Crystal & Symmetry & Functional & Result \\
\hline
hexagonal Al$_3$RuSi$_2$Y$_3$ & P-62m, #189 & r²SCAN & interband ε2 (0.5 eV) 16; interband ε2 (0.75 eV) 20; interband ε2 (1 eV) 19; interband ε2 (1.25 eV) 22; interband ε2 (1.5 eV) 20; interband ε2 (2 eV) 17 \\
orthorhombic BiCSnY$_4$ & Cmcm, #63 & r²SCAN & interband ε2 (3 eV) 11; interband ε2 (5 eV) 9.0 \\